DFT results

[MACE-MPA-0 (machine-learned potential)] Ga2AlPAs2 (space group C2), neutral Ga interstitial, 48-atom cell, from the pure elements: formation energy = 2.01 eV
[PBEsol+DMFT] Bi1 La1 Ni2 Sb1 (space group #129), (100) slab, 4.5 Å slab: largest lasting moment of a d shell in the paramagnet = 0.095 μB, largest instantaneous moment of a d shell = 0.993 μB, mass enhancement of the quasiparticles = 1.287
[HSE06] In5 Ir1 (space group #51), neutral Va(In) center (site 1 of 4), In-rich case, periodic cell with 24 atoms (remark: doubtful: it includes the strain energy of another functional's geometry): formation energy = 1.35 eV
[WC] Mg1 Na1 Sb1 (space group #129), (101) slab, 11.8 Å slab (remark: doubtful: it includes the strain energy of another functional's geometry): surface energy = 0.65 J/m²
[PBEsol] Hf2Ta2C3 (space group C2/m), (001) surface, 15.9 Å film: surface energy = 2.68 J/m²
[rVV10] Ti2CF2 MXene, neutral Va(C) center, 35-atom cell, chemical potentials of the pure elements: formation energy = 2.95 eV
[r2SCAN] Cr1 Ni4 (space group #87), (110) slab, 7.8 Å slab: density of states within about 0.2 eV of the Fermi level = 1.486 states/eV per atom
[HSE06] Pb1 Se5 Sn4 (space group #12), neutral Va(Se) center (next to 1 Pb and 5 Sn), calculated in a cell of 30 atoms: computed widest gap near the Fermi level = 0.406 eV, computed gap between filled and empty levels = 0.406 eV
[HISS] MgPb3S3Se (space group Cm), (010) surface, 6.1 Å film: electron affinity = 3.91 eV
[r2SCAN] In3 Zn2 (space group #127), (100) slab, 7.2 Å slab: mean distance to the nearest neighbour = 2.757 Å, distance between the film's outermost nuclei = 5.851 Å, shortest distance between two atoms = 2.586 Å
[LDA] Te8 V1 Zr3 (space group #166), Bi(Te) center (next to 1 V and 2 Zr), site fraction 1/16: density of states within about 0.4 eV of the Fermi level = 0.568 states/eV per atom, spin polarisation near the Fermi level = 30.08 %, net spin moment of the cell = 2.512 μB, largest spin moment on one atom = 1.759 μB
[HSE06] GaB5P6 (space group P1), Hg substituting for B (site 3 of 5), 1 in 10: computed gap between filled and empty levels = 0.000 eV
[HISS] Ag1 As1 O3 (space group #148): computed smallest direct gap = 2.972 eV
[HSE06] F6 Li1 Sr1 Zn1 (space group #149), (11-20) slab, 5.1 Å slab: computed band gap = 0.00 eV
[PBEsol] Mg1 N1 Sc2 (space group #194), (10-10) slab, 11.1 Å slab: computed band gap = 0.00 eV
[LAK] Nb1 Pd6 Sc1 (space group #123), neutral Va(Nb) center, 32-atom cell, chemical potentials of the pure elements (remark: doubtful: it includes the strain energy of another functional's geometry): formation energy = 0.50 eV